Calculated properties

1. Cr₂Rh₄Ga₇ [No. 166]: r²SCAN net magnetic moment 0.0 μB per atom
2. YMnAsO₆ [No. 149], temperature: 300: Boltzmann equation in r2SCAN mean width of the phonons, as a share of their frequency, at 300 K by the Boltzmann equation in r2SCAN 0.91 %, share of the lattice thermal conductivity that is tunnelling between modes at 300 K by the Boltzmann equation in r2SCAN 1.62 %